Computed values

With HSE06, we obtain for the Pd_{Al} defect in α-Al₂O₃ (charge -2, spin 1/2, about C1 symmetry, nucleus: Al with 6 O at 1.82 to 2.07 Å, 2.8 Å from the atom with the most spin) (remark: the isotropic part lacks core polarization) a ²⁷Al isotropic hyperfine coupling constant of -3.44 MHz and a b(²⁷Al) = (A∥ − A_iso)/2 of 0.77 MHz.
Calculations on the Na_{Al} defect in wurtzite AlN (No. 186) (charge 0, spin 1, about Cs symmetry, nucleus: Al with 4 N at 1.87 to 1.88 Å, 1.88 Å from the atom with the most spin, mean of 2 alike) with HSE06 (remark: the isotropic part lacks core polarization) yield a ²⁷Al isotropic hyperfine coupling constant of -14.6 MHz and a b(²⁷Al) = (A∥ − A_iso)/2 of 0.51 MHz.